Computed values

Within r2SCAN+rVV10 with HSE06 band edges, the KNiF3 (100)/Bi2OS2 (001) heterojunction is found to have a valence band offset (KNiF3 relative to Bi2OS2) of -1.76 eV and a conduction band offset (KNiF3 relative to Bi2OS2) of 3.55 eV.

an amorphous Zr0.6Al0.4O1.54N0.17/GaN gate stack was studied in r2SCAN with hybrid band edges (remark: a learned potential made the glass), where its ΔE_v (barrier for holes) equals 0.642 eV.

Ni(001) on ZrO2(001) (baddeleyite structure) was studied in r2SCAN+rVV10 with HSE06 band edges, where its electron Schottky barrier equals 1.44 eV. In experiments on Ni on ZrO2, the Schottky barrier for electrons is 3.2 eV (ALD film on (100) Si, internal photoemission).

Within r2SCAN+rVV10, Ibam SiS2(010) on F-43m ZnTe(110) is found to have a work of separation W_sep of 0.133 J m⁻², a shortest interatomic distance across the interface of 3.63 Å and an interfacial dipole of -0.0618 eV.

Within r2SCAN+rVV10 with HSE06 band edges, FeS2 (100) contacted by HfTe3 (001) (remark: this method failed a lab check: a barrier's change between two metals on one substrate) is found to have an electron Schottky barrier of 0.925 eV and a hole Schottky barrier of 1.31 eV.

Within r2SCAN+rVV10, RuAl (110) deposited on ferroelectric orthorhombic ZrO2 (110) is found to have a shortest interatomic distance across the interface of 1.97 Å and an interfacial dipole of 1.25 eV.

Pd (001) on In2O3 (110) (bixbyite structure) was studied in r2SCAN+rVV10 (remark: this method failed a lab check: a work of adhesion's change between two substrates), where its work of separation W_sep equals 1.73 J m⁻², its min(W_sep, 2γ_metal) equals 1.73 J m⁻² and its wetting angle θ equals 100 deg.

Within r2SCAN+rVV10 with HSE06 band edges, Fm-3m LiF(100) on Fd-3m Ge(111), fit 3 is found to have a valence band offset (LiF relative to Ge) of -6.25 eV and a conduction band offset (LiF relative to Ge) of 4.93 eV.

Within r2SCAN+rVV10 with HSE06 band edges, the MoSe2 (0001)/RbYS2 (10-14) heterojunction is found to have a valence band offset (MoSe2 relative to RbYS2) of 0.111 eV and a conduction band offset (MoSe2 relative to RbYS2) of -1.71 eV.

Within r2SCAN+rVV10 with HSE06 band edges, Ga4GeO8 (20-1) contacted by LaRh2 (111) (remark: this method failed a lab check: a barrier's change between two metals on one substrate) is found to have an electron Schottky barrier of 0.333 eV and a hole Schottky barrier of 3.92 eV.

the SiC (110) (F-43m)/MgF2 (110) heterojunction was studied in r2SCAN+rVV10 with HSE06 band edges, where its valence band offset (SiC relative to MgF2) equals 5.64 eV and its conduction band offset (SiC relative to MgF2) equals -1.77 eV.

Within r2SCAN+rVV10 with HSE06 band edges, the InTaO4 (110)/CuGaS2 (110) heterojunction is found to have a valence band offset (InTaO4 relative to CuGaS2) of -2.63 eV and a conduction band offset (InTaO4 relative to CuGaS2) of 0.547 eV.

Within r2SCAN meta-GGA, Y5ZrN6 (C2/m, monoclinic) is found to have a volume of 14.1 Å³/atom.

SrGa2Si2O8 (Pnma, orthorhombic) was studied in HSE06 hybrid DFT, where its theoretical minimum direct band gap equals 5.87 eV and its theoretical E_g (with SOC) equals 5.87 eV.

Within r2SCAN+rVV10, Fm-3m SrF2(111) on R-3m KHoS2(0001) is found to have a work of separation W_sep of 0.264 J m⁻², a shortest interatomic distance across the interface of 2.77 Å and an interfacial dipole of 0.968 eV.

CaZn2 (Imma) was studied in r2SCAN meta-GGA, where its calculated density equals 4.59 g/cm^3, its energy above the lowest-energy combination of other phases equals -35 meV atom⁻¹, its E_coh equals 1.99 eV per atom and its DOS(E_F) equals 0.47 per eV per atom.